Computed values

pyrochlore Mn2Sb2O7, substitutional sulfur impurity at the oxygen site (4-fold site), 1-in-28 replacement
functional: HSE06
remark: not the ground state
calculated max. energy gap near EF: 1.096 eV
calculated gap between the highest occupied and lowest unoccupied levels: 1.096 eV
net spin magnetisation per cell: 40 μ_B
maximum site-projected spin moment: 4.473 μ_B

MgPbBr4 (P2/m, monoclinic)
functional: rVV10
orientationally averaged effective hole mass (harmonic average): 0.792 m₀
GH: 9.56 GPa
Hill-averaged Young's modulus: 24.69 GPa
VRH Poisson's ratio: 0.291

Nb5Te4 (I4/m, tetragonal), substitutional lanthanum impurity at the niobium site (12-fold site), 1-in-15 replacement
functional: PBEsol
density of states N(E) averaged over approximately EF ± 0.4 eV: 0.674 states/eV per atom

VMoGe4 (Cmme, orthorhombic)
functional: LDA
enthalpy of formation: -0.2 eV/atom

CaPd2GeSi (I4mm), Sn substituting for Si, 1 in 5
functional: BLYP
remark: doubtful: it includes the strain energy of another functional's geometry
substitution energy: 0.4 eV

YbPb(1 1 0) surface (P4/mmm, tetragonal), film 5.0 angstroms in thickness
functional: r²SCAN
average nearest-neighbor distance: 3.263 Å
film thickness t from the outermost nuclear positions: 2.558 Å
minimum interatomic distance: 3.263 Å

VTa3NbC5 (R3m, rhombohedral), neutral tantalum-site vacancy (site 2 of 3), relative to the pure elements, supercell of 40 atoms
functional: r²SCAN
defect formation enthalpy ΔHf: 4.2 eV

FePtPdNi (I-4m2), (100) surface, 3.8 Å film
functional: HSE06
remark: doubtful: it includes the strain energy of another functional's geometry
E_surf: 1.8 J/m^2